Computed values

- MgCdZn3Se5 (Imm2): PBEsol aggregate shear-wave velocity VS 2.079 km/s, Debye temperature from elastic constants 240.2 K
- IrRh2Pt (I4/mmm): PBEsol calculated Eg 0.0 eV
- K₄AgCl₅ (R-3m): optPBE-vdW (remark: without LO-TO splitting) highest-frequency Γ mode without LO–TO splitting 209 1/cm
- Al₂PAs (P3m1), +2.4% equibiaxial strain in (0001): r²SCAN V/N 22 Å3/atom
- Ga₃Al₂P₃Sb₂ (Imm2): r²SCAN (remark: without LO-TO splitting) highest-frequency Γ mode without LO–TO splitting 419 1/cm
- Cd2HgS3 (P63mc): PBEsol lowest optical phonon frequency at Γ (imaginary shown as negative) 19.69 1/cm, orientation-averaged phonon thermal conductivity at 300 K 3.003 W/(m K), κph(300 K) perpendicular to the c axis 3.474 W/(m K), lattice contribution to the c-axis thermal conductivity at 300 K 2.062 W/(m K), mean κ_lat of the monoisotopic crystal at T = 300 K 3.076 W/(m K)
- Li₂MgCdBiSb (Pmm2): r²SCAN+SOC CBM effective mass 0.05 m₀
- Cu2CdSnSe2S2 (Fmm2): HSE06 V/N 23 Å3/atom